Relaxed structures from a DFT study of these cases:
- atomic C on the Ti(0001) surface; 1.9 C atoms/nm²
- subsurface interstitial C under the Ti(0001) surface; 1.9 C atoms/nm²
- inward diffusion of C at the Ti(0001) surface; 1.9 C atoms/nm²
- outward diffusion of C at the Ti(0001) surface; 1.9 C atoms/nm²
- the transition state for diffusion of C into the Ti(0001) surface; 1.9 C atoms/nm²

They can include metastable forms, forms that only their symmetry keeps from distorting, and reference structures, such as a clean host or a free molecule. Many lattices were held, and may come from another functional. Learned potentials proposed many of the starting structures, and made any amorphous part.

A slab (1 C and 42 Ti atoms), relaxed in rev-vdW-DF2 with the first 14 atoms held:
43
Lattice="7.7096 0 0 -3.8548 6.6767 0 0 0 25" pbc="T T F"
Ti 6.058 0.318 5.5
Ti 1.101 1.272 5.5
Ti 3.855 2.225 5.5
Ti -1.101 3.179 5.5
Ti 1.652 4.133 5.5
Ti 4.405 5.087 5.5
Ti -0.551 6.041 5.5
Ti 4.406 0.636 7.805
Ti -0.551 1.59 7.805
Ti 2.203 2.543 7.805
Ti 4.956 3.497 7.805
Ti 0 4.451 7.805
Ti 2.753 5.405 7.805
Ti -2.203 6.359 7.805
Ti 6.048 0.302 10.115
Ti 1.13 1.28 10.12
Ti -1.123 3.219 10.137
Ti 4.389 5.089 10.141
Ti 3.865 2.23 10.166
Ti 1.635 4.108 10.17
Ti -0.528 6.034 10.16
Ti -0.549 1.592 12.32
Ti 2.758 5.385 12.426
Ti -2.254 6.361 12.406
Ti 4.439 0.699 12.45
Ti 2.229 2.526 12.502
Ti 4.906 3.5 12.469
Ti 0.008 4.414 12.484
Ti -0.543 6.177 14.598
Ti 6.176 0.275 14.673
Ti 1.023 1.399 14.678
Ti -1.281 3.03 14.7
Ti 4.621 5.06 14.85
Ti 1.694 4.184 14.868
Ti 3.694 2.222 15.076
Ti -0.333 4.565 16.674
Ti 2.043 0.262 16.867
Ti -0.496 1.683 16.916
Ti 3.094 5.439 16.886
Ti 4.773 0.318 17.034
C 3.475 1.848 17.269
Ti 4.883 3.363 17.251
Ti 1.909 3.059 17.497

A slab (1 C and 42 Ti atoms), relaxed in rev-vdW-DF2 with the first 14 atoms held:
43
Lattice="7.7096 0 0 -3.8548 6.6767 0 0 0 25" pbc="T T F"
Ti 6.058 0.318 5.5
Ti 1.101 1.272 5.5
Ti 3.855 2.225 5.5
Ti -1.101 3.179 5.5
Ti 1.652 4.133 5.5
Ti 4.405 5.087 5.5
Ti -0.551 6.041 5.5
Ti 4.406 0.636 7.805
Ti -0.551 1.59 7.805
Ti 2.203 2.543 7.805
Ti 4.956 3.497 7.805
Ti 0 4.451 7.805
Ti 2.753 5.405 7.805
Ti -2.203 6.359 7.805
Ti 1.099 1.295 10.143
Ti 3.837 2.212 10.143
Ti -1.102 3.166 10.149
Ti 1.675 4.124 10.143
Ti 4.394 5.096 10.149
Ti -0.536 6.047 10.149
Ti 6.059 0.318 10.153
Ti 4.417 0.646 12.441
Ti -0.546 1.576 12.442
Ti 4.949 3.489 12.417
Ti 0.014 4.447 12.417
Ti 2.741 5.41 12.442
Ti -2.204 6.371 12.417
Ti 2.204 2.545 12.468
C -1.65 4.769 13.639
Ti 6.059 0.318 14.862
Ti 1.091 1.29 14.88
Ti 3.847 2.208 14.879
Ti -1.104 3.189 14.909
Ti 1.674 4.135 14.881
Ti 4.417 5.086 14.907
Ti -0.556 6.034 14.908
Ti 2.204 2.543 17.032
Ti 4.436 0.648 17.062
Ti -0.553 1.558 17.064
Ti 4.943 3.483 17.062
Ti 0.021 4.448 17.062
Ti 2.731 5.425 17.064
Ti -2.208 6.378 17.062

A slab (1 C and 42 Ti atoms), relaxed in rev-vdW-DF2 with the first 14 atoms held:
43
Lattice="7.7096 0 0 -3.8548 6.6767 0 0 0 25" pbc="T T F"
Ti 6.058 0.318 5.5
Ti 1.101 1.272 5.5
Ti 3.855 2.225 5.5
Ti -1.101 3.179 5.5
Ti 1.652 4.133 5.5
Ti 4.405 5.087 5.5
Ti -0.551 6.041 5.5
Ti 4.406 0.636 7.805
Ti -0.551 1.59 7.805
Ti 2.203 2.543 7.805
Ti 4.956 3.497 7.805
Ti 0 4.451 7.805
Ti 2.753 5.405 7.805
Ti -2.203 6.359 7.805
Ti 6.058 0.321 10.144
Ti 1.098 1.273 10.139
Ti 3.855 2.224 10.147
Ti -1.101 3.184 10.144
Ti 1.653 4.134 10.138
Ti 4.408 5.084 10.136
Ti -0.547 6.045 10.139
Ti 2.195 2.54 12.417
Ti -0.002 4.471 12.422
Ti 2.775 5.408 12.416
Ti -2.2 6.357 12.426
Ti 4.401 0.622 12.461
Ti -0.55 1.598 12.456
Ti 4.949 3.504 12.454
Ti 1.67 4.158 14.739
Ti 6.07 0.314 14.796
Ti 1.057 1.27 14.771
Ti 3.868 2.212 14.797
Ti -1.089 3.175 14.792
Ti 4.429 5.058 14.799
Ti -0.548 6.077 14.814
C 5.532 1.901 16.008
Ti 2.13 2.561 16.908
Ti -2.237 6.399 16.924
Ti 0.05 4.465 16.952
Ti 2.771 5.369 16.972
Ti 4.436 0.645 17.207
Ti 4.987 3.497 17.181
Ti -0.588 1.604 17.285

A slab (1 C and 42 Ti atoms), relaxed in rev-vdW-DF2 with the first 14 atoms held:
43
Lattice="7.7096 0 0 -3.8548 6.6767 0 0 0 25" pbc="T T F"
Ti 6.058 0.318 5.5
Ti 1.101 1.272 5.5
Ti 3.855 2.225 5.5
Ti -1.101 3.179 5.5
Ti 1.652 4.133 5.5
Ti 4.405 5.087 5.5
Ti -0.551 6.041 5.5
Ti 4.406 0.636 7.805
Ti -0.551 1.59 7.805
Ti 2.203 2.543 7.805
Ti 4.956 3.497 7.805
Ti 0 4.451 7.805
Ti 2.753 5.405 7.805
Ti -2.203 6.359 7.805
Ti 6.039 0.338 10.118
Ti 1.11 1.26 10.139
Ti 1.631 4.097 10.135
Ti 4.424 5.09 10.115
Ti 3.848 2.232 10.165
Ti -1.107 3.206 10.16
Ti -0.517 6.041 10.169
Ti 2.749 5.41 12.323
Ti -0.522 1.545 12.402
Ti 4.884 3.495 12.448
Ti -2.187 6.376 12.423
Ti 4.413 0.671 12.505
Ti 2.23 2.502 12.472
Ti 0.028 4.476 12.479
Ti -1.217 3.125 14.6
Ti 5.998 0.2 14.684
Ti 1.872 4.062 14.702
Ti 4.386 5.213 14.668
Ti 1.023 1.484 14.849
Ti -0.609 6.053 14.855
Ti 3.94 2.091 15.084
Ti 0.075 4.107 16.676
Ti 6.47 1.651 16.871
Ti 2.659 5.398 16.922
Ti -2.395 6.645 16.876
Ti 5.055 3.979 17.03
C 4.378 2.09 17.274
Ti 2.366 2.554 17.271
Ti 4.118 0.121 17.471

A slab (1 C and 42 Ti atoms), relaxed in rev-vdW-DF2 with the first 14 atoms held:
43
Lattice="7.7096 0 0 -3.8548 6.6767 0 0 0 25" pbc="T T F"
Ti 6.058 0.318 5.5
Ti 1.101 1.272 5.5
Ti 3.855 2.225 5.5
Ti -1.101 3.179 5.5
Ti 1.652 4.133 5.5
Ti 4.405 5.087 5.5
Ti -0.551 6.041 5.5
Ti 4.406 0.636 7.805
Ti -0.551 1.59 7.805
Ti 2.203 2.543 7.805
Ti 4.956 3.497 7.805
Ti 0 4.451 7.805
Ti 2.753 5.405 7.805
Ti -2.203 6.359 7.805
Ti 1.107 1.283 10.088
Ti 3.855 2.202 10.137
Ti 4.38 5.086 10.143
Ti 6.081 0.315 10.153
Ti -1.096 3.198 10.164
Ti 1.63 4.158 10.187
Ti -0.536 6.032 10.161
Ti 4.474 0.682 12.417
Ti -0.517 1.582 12.397
Ti 2.188 2.522 12.399
Ti 4.884 3.482 12.394
Ti -2.219 6.428 12.359
Ti 2.795 5.384 12.476
Ti -0.188 4.476 12.654
Ti 1.131 1.316 14.74
Ti 1.532 4.127 14.735
C -0.536 4.544 14.731
Ti -2.68 5.007 14.807
Ti -0.294 6.551 14.808
Ti 6.399 0.087 14.888
Ti -1.27 2.657 14.928
Ti 3.739 2.563 14.953
Ti -0.205 4.532 16.8
Ti 2.937 5.173 16.854
Ti -2.096 6.543 16.934
Ti 4.734 0.826 16.969
Ti 2.051 2.64 17.04
Ti -0.47 1.486 17.297
Ti 5.019 3.477 17.267

A slab (1 C and 42 Ti atoms), relaxed in rev-vdW-DF2 with the first 14 atoms held:
43
Lattice="7.7096 0 0 -3.8548 6.6767 0 0 0 25" pbc="T T F"
Ti 6.058 0.318 5.5
Ti 1.101 1.272 5.5
Ti 3.855 2.225 5.5
Ti -1.101 3.179 5.5
Ti 1.652 4.133 5.5
Ti 4.405 5.087 5.5
Ti -0.551 6.041 5.5
Ti 4.406 0.636 7.805
Ti -0.551 1.59 7.805
Ti 2.203 2.543 7.805
Ti 4.956 3.497 7.805
Ti 0 4.451 7.805
Ti 2.753 5.405 7.805
Ti -2.203 6.359 7.805
Ti 1.128 1.291 10.094
Ti 3.816 2.219 10.121
Ti 4.357 5.095 10.128
Ti 6.1 0.336 10.153
Ti -1.062 3.188 10.18
Ti 1.604 4.164 10.209
Ti -0.533 5.978 10.166
Ti 4.46 0.686 12.331
Ti 4.966 3.447 12.319
Ti -2.174 6.452 12.32
Ti -0.485 1.566 12.445
Ti 2.176 2.575 12.45
Ti 2.691 5.349 12.483
Ti -0.21 4.468 12.789
Ti -2.805 4.98 14.5
Ti -0.252 6.57 14.714
Ti 1.138 1.239 14.788
Ti 6.373 0.076 14.862
Ti 3.746 2.584 14.899
Ti -1.275 2.678 14.946
Ti 1.424 4.081 14.903
C -0.709 4.644 15.135
Ti -1.909 6.05 16.734
Ti 3.121 5.037 16.77
Ti 4.764 0.768 16.923
Ti 2.288 2.469 17.036
Ti -0.327 1.466 17.146
Ti 0.079 4.353 17.11
Ti 5.101 3.343 17.363

A slab (1 C and 42 Ti atoms), relaxed in rev-vdW-DF2 with the first 14 atoms held:
43
Lattice="7.7096 0 0 -3.8548 6.6767 0 0 0 25" pbc="T T F"
Ti 6.058 0.318 5.5
Ti 1.101 1.272 5.5
Ti 3.855 2.225 5.5
Ti -1.101 3.179 5.5
Ti 1.652 4.133 5.5
Ti 4.405 5.087 5.5
Ti -0.551 6.041 5.5
Ti 4.406 0.636 7.805
Ti -0.551 1.59 7.805
Ti 2.203 2.543 7.805
Ti 4.956 3.497 7.805
Ti 0 4.451 7.805
Ti 2.753 5.405 7.805
Ti -2.203 6.359 7.805
Ti 6.057 0.318 10.139
Ti 1.102 1.269 10.139
Ti 3.855 2.229 10.139
Ti -1.102 3.18 10.143
Ti 1.647 4.133 10.139
Ti 4.404 5.086 10.144
Ti -0.553 6.042 10.143
Ti 4.398 0.652 12.418
Ti -0.537 1.587 12.418
Ti 2.2 2.543 12.429
Ti 2.739 5.393 12.418
Ti 4.955 3.487 12.459
Ti 0.004 4.458 12.458
Ti -2.216 6.364 12.458
Ti 6.055 0.319 14.741
Ti 1.119 1.239 14.8
Ti 3.869 2.264 14.797
Ti -1.101 3.187 14.791
Ti 1.604 4.134 14.796
Ti 4.404 5.078 14.792
Ti -0.565 6.043 14.79
C -1.656 4.769 16.008
Ti 4.433 0.661 16.941
Ti -0.556 1.557 16.948
Ti 2.199 2.553 16.914
Ti 2.711 5.424 16.943
Ti 4.975 3.516 17.233
Ti -0.029 4.464 17.231
Ti -2.206 6.336 17.221
